Sc16MgAl47 (space group I4/mmm), (110) surface by DFT (r2SCAN) → surface energy 1.40 J/m²
Bi4As2S3 (space group R-3m, rhombohedral) by HSE06 with spin-orbit coupling → calculated band gap 0.00 eV
NdTh2N3 (space group Fddd), (010) surface by DFT (r2SCAN) (remark: on (010), C next to Nd and Th, H to N, Nd and Th) → barrier to splitting adsorbed CH4 in r2SCAN 0.95 eV, barrier to splitting gaseous CH4 in r2SCAN 0.828 eV, transition-state energy for splitting CH4 in r2SCAN 0.83 eV
Ta-W compound Ta4W (space group I4/m, tetragonal), (210) surface plane by DFT (PBEsol) → surface energy 2.88 J/m²
Sc-Cu-Ga compound Sc2CuGa3 (space group Pmm2, orthorhombic) by r²SCAN+rVV10 → density 5.97 g/cm³, energy above competing phases 30 meV/atom, cohesive energy 4.22 eV/atom, states at Fermi level 0.58 per eV per atom
Heusler Ni2HfAl (space group Fm-3m) by DFT (r2SCAN) → net magnetic moment 0.00 μB per atom
L12 PtCo3 by DFT (r2SCAN) → bulk modulus 208 GPa
powellite (calcium molybdenum oxide), spin-unpolarized by DFT (r2SCAN) → formation energy -2.75 eV per atom [expt.: CaMoO4 (tetragonal, I41/a): formation enthalpy = -1546 kJ/mol (298 K)]
Ca2Ga2O2Se3 (space group P-3m1) by DFT (r2SCAN) → density 4.22 g/cm³, energy above competing phases 54 meV/atom, cohesive energy 4.44 eV/atom
AlTa3C2 MAX phase, N_i defect by DFT (r2SCAN) → binding energy of one added N atom 1.35 eV, volume that one added N atom takes up 3.4 Å³, change of the cell's net moment with one N atom added 0.00 μB
Pd-Au-Sn compound Pd3AuSn2 (space group P-3m1, trigonal) by DFT (r2SCAN) → volume 17.3 Å³ per atom
Ta3Si (space group P42/n), (210) surface by DFT (r2SCAN) → surface energy 2.77 J/m²
Mn-Co compound Mn3Co (space group Cmcm, orthorhombic), (010) surface plane by DFT (r2SCAN) → work function 4.65 eV
Sn5W8O22 (tin tungsten oxide) (space group P63/m, hexagonal), In_Sn defect by the study of a defect (r²SCAN, against HSE06's band edges) → defect's formation energy in mid-gap, under the growth that favours it 0.77 eV
KYP2O7 (space group Cmcm) by r²SCAN+U ΔSCF, scaled to measurement → estimated energy of Ce³⁺'s lowest 4f-5d absorption 3.90 eV
InCu2BSe4 (space group I-4, tetragonal) by DD-r²SCANH with spin-orbit coupling → calculated band gap 1.58 eV